Calculated properties

Compound, Symmetry, Case, Functional, Result
YCu2Si2(101) slab, "I4/mmm, #139", "terminated by a half layer of Y, with Cu beneath", r2SCAN, surface energy per unit area 1.69 J/m²
LiTaO3, Pnma, "(011) surface, ending in half a plane of O over half a plane of Li, half a plane of O and TaO", r2SCAN, azimuthally averaged tensile surface stress -2.9 N/m